At the PBEsol ΔSCF on r²SCAN+rVV10 geometries level, a surface Al atom (bonded to 3 O, and to O of the adsorbate; 0.5 Å above the adsorbate-free surface's top heavy atom) beside reacted EtCOOH (split into C3H5O2 (on Al) and H (on O)) on pristine (0001) facet of α-phase Al2O3 (0.73 nm⁻² coverage) (remark: other products may be lower) shows a core-level Al 2p3/2 binding-energy shift (relative to the substrate's own line) of 0.17 eV. At the DFT-r2SCAN level, an In atom (bonded to 6 O; 3.80 Å from the defect) at an O vacancy holding one H (charge +1; as H on metal; the missing O was bonded to 4 In; nearest metals In at 2.1 Å, In at 2.2 Å, In at 2.3 Å, In at 3.0 Å and Ga at 3.3 Å) in In-Ga-O in the amorphous phase (In:Ga at. ratio 3:1) (remark: such values missed their lab check, which had only other elements; a learned potential made the glass) shows a quadrupole coupling C_Q of ¹¹⁵In of 286 MHz and a field-gradient asymmetry η of 0.59. At the RPBE//rev-vdW-DF2 level, H loss from CH2* to give CH* and H* on the Si-terminated (10-11) facet of hexagonal-phase MoSi2 shows an activation barrier from the adsorbed reactant of 0.96 eV. According to rev-vdW-DF2, a vacancy of W in free-standing monolayer WSSe (Janus 2H) has a most stable charge with Fermi level in mid gap of 0.00 e. At the optB88-vdW//rev-vdW-DF2 level, surface-bound CHC on the mixed Ni/Si-terminated (111) plane of NiSi (slab area 1.16 × 10⁻¹⁴ cm² per cell) (remark: not checked against measurements) shows a mean formation energy per adsorbate (0.9 per nm², against CH4(g) and H2(g)) of 3.02 eV. According to rev-vdW-DF2, the reaction Ir(Cp)* + H* → Ir* + CpH* on Al/Ir-terminated IrAl(110) (remark: this method missed its lab check; only an estimate, as no saddle converged) has an activation barrier from the separately adsorbed reactants of 2.70 eV. According to r²SCAN+rVV10//rev-vdW-DF2, the reaction Ti(CH3CH(CH3)O)4* → Ti(CH3CH(CH3)O)3* + CH3CH(CH3)O* on Si-terminated C49-TiSi2(021) (axes a < c < b) (remark: this method puts whole depositions too far uphill) has a reaction energy (each species adsorbed separately) of -0.82 eV. At the transition-state theory on optB88-vdW//r²SCAN+rVV10 level, the reaction HfI4 → HfI3* + I* at a full inhibitor layer of 3-hexyne (bound by hexyne → C6H9* + ½ H2; 2.7 per nm²) on pristine Cu(111) (lateral cell area 1.48 nm², under 10 Pa of gas) (remark: not checked against measurements; the inhibitors move aside, over an unknown barrier; the product can fall back, so it assumes a further step that takes 1 s; with estimated vibrations) shows a log10 of the net rate per site in s⁻¹, ignoring competing reactions (150 °C) of -2.2, a log10 of the net rate per site in s⁻¹, ignoring competing reactions (250 °C) of -3.9 and a log10 of the net rate per site in s⁻¹, ignoring competing reactions (350 °C) of -5.4. At the DFT-HSE06 level, a Si atom (bonded to 3 C at 1.91 to 2.07 Å; 0.0 Å from the defect's centre; 0.6 Å into the 4H-SiC from the interface) at a Si dangling bond (backed by three C) (charge -1; 0.6 Å into the 4H-SiC from the interface) in a stack of SiO2 on (11-20) 4H-SiC (remark: one small model of the interface) shows an intrinsic-atomic-orbital (IAO) charge of Si (ground state) of 0.36 e. According to DFT-r2SCAN, silver segregated at the Cu(111)∥Ru(0001) coincidence interface (substituting on the most compressed Cu site, one solute atom per 0.72 nm², matched at 13:12 surface cells, rotated by 16.1°, Ru strained by -2.7% and -2.7%) (remark: not checked against measurements; an idealized interface, with no sites tried inside the Ru) has a segregation energy from a substitutional site in bulk Cu (negative if bound) of 0.05 eV. According to rev-vdW-DF2 on r²SCAN+rVV10 geometries, one Ne atom in non-crystalline SiO2 with 1 mol of OH per 6 mol of Si (simulation cell Si36O75H6) (passing through the bottleneck of one cell (ring of 13 Si and 13 O), centred 1.86 Å from the nearest atom of the undeformed glass, tightest contact Ne to H at 2.26 Å) (remark: not checked against measurements; the glass is a bond-switching model; the top is approximate, as no saddle converged) has a barrier to permeation (highest point of the easiest path through the glass, relative to the free gas) of 0.48 eV and a barrier to diffusion (highest point of the easiest path through the glass, relative to the lowest site) of 0.59 eV. At the harmonic transition-state theory on optB88-vdW//rev-vdW-DF2 level, H loss from cyclo[CCH2CH2CCHCH2CH2CH]* to the surface, giving cyclo[CCCH2CH2CCHCH2CH2]* + H*, on Ir(211) (remark: the same calculation in rev-vdW-DF2 missed its lab check on barriers) shows a log10 of the forward rate constant in s⁻¹ (200 °C) of 12.6, a log10 of the forward rate constant in s⁻¹ (300 °C) of 12.7, a log10 of the forward rate constant in s⁻¹ (400 °C) of 12.7 and a log10 of the backward rate constant in s⁻¹ (300 °C, per site at unit coverages) of 4.6. At the DFT-r2SCAN level, polar orthorhombic (Pca21) Hf0.5Zr0.5O2 with Pb on 3.12% of the cation sites and compensating vacancies on 1.56% of the O sites (stress-free, single Zr16Hf15PbO63 special quasirandom structure, collective polarization reversal through the Pbcm intermediate with oxygen crossing the cation planes) (remark: not checked against measurements) shows a switching barrier of 153.9 meV per formula unit, an energy of the reversed state relative to the start, with the dopants left in place of 1.1 meV per formula unit and a spontaneous polarization (half the charge switched along c) of 66.8 μC/cm². At the optB88-vdW//rev-vdW-DF2 level, the reaction 6 AlH3(N(CH3)3)(g) + RhF6(g) → Rh(s) + 6 AlF(g) + 6 N(CH3)3(g) + 9 H2(g) (remark: this method missed its lab check, putting depositions too far uphill) shows an electronic reaction energy of -6.51 eV, a reaction free energy with each gas at 1 bar (200 °C) of -16.08 eV, a reaction free energy with each gas at 1 bar (300 °C) of -17.94 eV and a reaction free energy with each gas at 1 bar (400 °C) of -19.79 eV. At the DFT-r2SCAN level, a Ga atom (bonded to 4 O; 3.83 Å from the defect) at an O vacancy (charge +2; the missing O was bonded to 2 In and 1 Ga; nearest metals Ga at 2.0 Å, In at 2.0 Å, In at 2.9 Å, In at 3.4 Å and Ga at 3.5 Å) in amorphous multicomponent oxide with In, Ga and Zn cations in a mole ratio of 1:2:1 (remark: such values missed their lab check; a learned potential made the glass; includes a lasting rearrangement of the glass) shows a quadrupole coupling C_Q of ⁷¹Ga of -12.6 MHz and a field-gradient asymmetry η of 0.67. At the detailed balance with unit sticking on RPBE//rev-vdW-DF2 level, adsorbed Zn(C2H5)2 on Mo(110) (remark: the same calculation in rev-vdW-DF2 missed its lab check on binding energies; some starts fell apart, so it may be short-lived) shows a log10 of the desorption rate constant in s⁻¹ (200 °C) of 12.2, a log10 of the desorption rate constant in s⁻¹ (300 °C) of 13.0 and a log10 of the desorption rate constant in s⁻¹ (400 °C) of 13.5.